Simulation summary

Within r2SCAN meta-GGA, LiCa2Ga2N2F in I4/mmm is found to have a shear modulus μ of 50 GPa and an E of 123 GPa.

Within r²SCANh, the thallium barium oxide Tl$_{2}$BaO$_{4}$ in P2$_{1}$/m, No. 11 is found to have a low-frequency dielectric constant of 15.7.

Within the Bethe-Salpeter equation for an X-ray absorption spectrum (on r²SCAN's bands), SiPOF$_{5}$ in P2$_{1}$/m, No. 11 is found to have a BSE absorption cross-section at the first P K-edge peak of 1.21 Mb.

Within r²SCAN+rVV10, the (10-17) surface of NaBiSe2 in R-3m is found to have an E$_{surf}$ of 0.47 J/m^2.

Within r2SCAN meta-GGA, the strontium iridium oxide Sr$_{2}$Ir$_{2}$O$_{7}$ in Fd-3m, No. 227 is found to have a largest local moment of 0.19 μB, a saturation magnetization of 0.08 T, an unsigned degree of spin polarisation at E$_{F}$ of 57 % and an energy by which FM order is favored over the best competing order of 7 meV per magnetic atom.

Within r²SCAN+rVV10, the (101) surface of (NO2)SbF6 in Cmmm is found to have an E$_{surf}$ of 0.28 J/m^2.

the Co-Ni compound Co$_{2}$Ni$_{13}$ in P-1, No. 2 was studied in r2SCAN meta-GGA, where its largest local moment equals 2.00 μB, its saturation magnetization equals 0.97 T, its unsigned degree of spin polarisation at E$_{F}$ equals 72 % and its energy by which FM order is favored over the best competing order equals 51 meV per magnetic atom.

SbAs in P213 was studied in r2SCAN meta-GGA, where its ρ$_{calc}$ equals 5.56 g/cc, its energy relative to competing phases equals 33 meV/atom and its cohesive energy equals 2.68 eV per atom. Experiment gives SbAs (allemontite, R-3m) a density of 6 g/cm³.

Within r2SCAN meta-GGA, the (001) facet of rubidium potassium bismuth oxide Rb$_{3}$KBi$_{4}$O$_{12}$ in P4/mmm, No. 123 is found to have an E$_{surf}$ of 0.65 J/m^2.

YCo3O6 in Cmcm was studied in r2SCAN meta-GGA, where its magnetization M equals 0.00 μB per atom.

Within r²SCAN+rVV10, the sodium thallium oxide NaTlO$_{2}$ in I-42d, No. 122 is found to have a formation enthalpy of -1.12 eV per atom.

the silver zinc platinum oxide Ag$_{2}$ZnPtO$_{4}$ in P2/c, No. 13 was studied in HSE06 hybrid DFT, where its calculated E$_{g}$ equals 2.25 eV.

Within r2SCAN meta-GGA, the calcium tantalum sulfide CaTa$_{2}$S$_{4}$ in Pnnm, No. 58 (remark: with spin-orbit coupling) is found to have an energy relative to competing phases of 43 meV/atom.

Within r2SCAN meta-GGA, MoGeSi in P3$_{2}$12, No. 153 (temperature: 300) is found to have a c-axis κ$_{lat}$ at room temperature from first-principles Boltzmann transport (r²SCAN) of 12.02 W m-1 K-1 and a lattice thermal conductivity enhancement on isotopic purification at room temperature (r2SCAN) of 6.2 %.

Within r²SCAN+rVV10, the (0001) facet of InSb$_{2}$O$_{6}$ in P-31m, No. 162 is found to have an E$_{surf}$ of 0.17 J/m^2.

Within r²SCAN+rVV10, the cesium gallium antimonide Cs$_{8}$Ga$_{27}$Sb$_{19}$ in R3, No. 146 is found to have a ρ$_{calc}$ of 5.73 g/cc, an energy relative to competing phases of -60 meV/atom and a cohesive energy of 2.98 eV per atom.

Within r²SCAN+rVV10, the mercury zirconium telluride Hg$_{2}$ZrTe$_{2}$ in R3m, No. 160 is found to have a width of the photon-energy range with indefinite permittivity of 0.00 eV, a metric chroma (C*) of 5, a L* of 70, a red–green coordinate a* of 3, a b* (yellowness/blueness) of -4 and a plasma energy (minimum over polarisation directions) of 1.07 eV.

Within Boltzmann equation in PET-MAD, on a structure that the potential relaxed and DFT didn't, ordered Hg$_{0.5}$Cd$_{0.5}$S in I-42d, No. 122 (temperature: 300, grain: 50) is found to have a mean phonon thermal conductivity κ$_{ph}$ at room temperature and 50 nm grain size from the Boltzmann transport equation with a machine-learned interatomic potential of 0.52 W m-1 K-1.

kagome-staircase nickel orthovanadate was studied in Meep, on r²SCAN+U with the gap of HSE06, where its 193 nm extinction ratio as a wire-grid polarizer equals 38.2 dB and its WGP transmission T (λ = 193 nm) equals 26 %.

Within isotropic Eliashberg theory in r²SCAN, the vanadium gallium arsenide V$_{6}$GaAs in F4$_{1}$32, No. 210 is found to have a r2SCAN superconducting transition temperature from isotropic Eliashberg theory of 20.3 K.

Within r²SCAN+rVV10, Ga2Te5 in Pnnm is found to have a magnetization M of 0.00 μB per atom.

Within r²SCAN+U, TcMoLaBaO$_{6}$ in Pc, No. 7 is found to have a largest local moment of 1.59 μB, a saturation magnetization of 0.00 T and an energy by which FM order is favored over the best competing order of -214 meV per magnetic atom.

Within r2SCAN meta-GGA, the (110) surface of PtCu3Be4 in I4/mmm is found to have an E$_{surf}$ of 2.02 J/m^2.

The (01-11) facet of potassium zinc aluminum arsenide KZnAlAs$_{2}$ in P3m1, No. 156 was studied in r²SCAN+rVV10, where its E$_{surf}$ equals 0.52 J/m^2.

YV(BO3)2 in R-3 was studied in r2SCAN meta-GGA, where its volume equals 10.3 Å3/atom.

Within r²SCAN+U, the nickel manganese aluminum oxide NiMnAl$_{2}$O$_{6}$ in R3, No. 146 is found to have a formation enthalpy of -2.47 eV per atom.

the Ni-Zn-Al compound NiZnAl$_{4}$ in R-3m, No. 166 was studied in DFT (PBEsol), where its magnetization M equals 0.00 μB per atom.

Ca$_{3}$SrSb$_{4}$S$_{8}$F$_{4}$ in P1, No. 1 was studied in r2SCAN meta-GGA, where its ε$_{∞}$ (r2SCAN) equals 7.10.

Within r²SCAN+rVV10, from the Fermi surface, the Hg-Zn compound HgZn$_{2}$ in Cmcm, No. 63 is found to have a mean free-carrier plasma frequency ω$_{pl}$ of 7.47 eV.

Rb6PdH2 in C2/m was studied in r²SCAN+rVV10, where its ħω_p,a equals 1.83 eV, its Drude plasma frequency for E ∥ b equals 1.78 eV, its ω$_{p}$ (E ∥ c) equals 2.53 eV and its largest principal plasma frequency equals 2.54 eV.

Within DD-RSH-CAM with spin-orbit coupling, β-lead tellurite is found to have a calculated smallest vertical gap relative to the band gap E$_{g}$, both from DD-RSH-CAM of 0.29 eV.

Pr$_{2}$K$_{4}$Se$_{3}$S$_{4}$ in P2, No. 3 (start: r²SCAN) was studied in G0W0 from r²SCAN (remark: 4f levels left out), where its minimum direct G0W0 band gap (r2SCAN starting point) equals 2.40 eV and its direct QP gap minus fundamental QP gap (G_0W_0 from r2SCAN) equals 0.20 eV.